With DFT (PBEsol), we obtain for SrAl4O7 [C2/c] (+2% uniaxial strain along [010]) a softest optical mode frequency at q = 0 (negative if unstable) of 97.30 cm⁻¹, an average high-frequency dielectric constant of 2.841 and a long-wavelength index of refraction (isotropic average) of 1.685. As measured, unstrained SrAl4O7 (C2/c) has a refractive index of 1.623 (at 589 nm, middle principal value).